r2SCAN predicts that a Ga atom (with a share of the trapped electrons; neighbours O at 1.88, 1.97, 1.97 and 2.19 Å; nearest metal Ga at 2.41 Å; 3.28 Å from the defect) at interstitial H (charge -1; as a hydroxyl; nearest metals Ga at 2.4 Å, Ga at 2.5 Å, Ga at 2.7 Å, Ga at 3.3 Å and Ga at 3.3 Å) in amorphous form of Ga<sub>2</sub>O<sub>3</sub> (remark: not checked against measurements; a learned potential made the glass; metals trap two of the electrons; includes a lasting rearrangement of the glass; without the cell's charged background, about 0.2 eV higher per unit of positive charge; with the core hole its sign may differ) has an initial-state Ga 1s binding energy relative to the average for gallium in the defect-free film of -0.46 eV and a Ga 1s BE shift (initial state only, same atom, defective minus pristine) of -0.26 eV.
DD-PBE0 on HSE06 geometries gives Sc on Zr's site next to a vacancy of O in monoclinic ZrO2 [P21/c] (charge +2, spin 1/2, on the O site with 3 Zr at a mean 2.09 Å, about C1 symmetry, nucleus: Zr with 7 O at 2.05 to 2.36 Å, 2.36 Å from the atom with the most spin) (remark: the isotropic part is numerically unsure by about 3 MHz; the isotropic part lacks core polarization) an a<sub>iso</sub>(⁹¹Zr) of 7.81 MHz.
HSE06 on r2SCAN geometries predicts that the nearest metal to an H on metal at interstitial H (charge -1) in non-crystalline In–Ga–Zn oxide with [In]:[Ga]:[Zn] = 1:3:2 (remark: such values missed their lab check; a learned potential made the glass; some sites include a lasting rearrangement of the glass; most sites probably have a lower form) has a mean absolute ⁷¹Ga quadrupolar coupling constant C_Q over 12 sites where that atom is Ga of 20.6 MHz, a smallest absolute ⁷¹Ga NQCC (C_Q) across 12 sites where that atom is Ga of 7.2 MHz, an upper end of the range of unsigned ⁷¹Ga quadrupole couplings C_Q at 12 such gallium sites of 41.3 MHz, a standard deviation (1σ) of the magnitude of the ⁷¹Ga quadrupolar coupling constant C_Q over 12 sites where that atom is Ga of 8.2 MHz, a mean ⁷¹Ga quadrupolar coupling strength C_Q (magnitude) over 5 sites bonded to 3 O and 1 H of 21.1 MHz and a mean ⁷¹Ga quadrupolar coupling strength C_Q (magnitude) over 6 sites bonded to 4 O and 1 H of 21.0 MHz.
r2SCAN on HSE06 geometries predicts that a Ti-on-In substitution paired with a N-on-O substitution (Ti<sub>In</sub>–N<sub>O</sub>) in bixbyite indium oxide (charge +3, spin 1/2, on the In site with 6 O at a mean 2.19 Å, about C1 symmetry, nucleus: O with 1 N at 1.34 Å and 1 Ti at 1.98 Å, 1.34 Å from the atom with the most spin) (remark: in a test radical the isotropic part was over 25% off the all-electron value) has an isotropic hyperfine interaction with the oxygen-17 nucleus of -41.1 MHz and an axial component of the ¹⁷O hyperfine tensor, (A∥ − A<sub>iso</sub>)/2 of -45.0 MHz.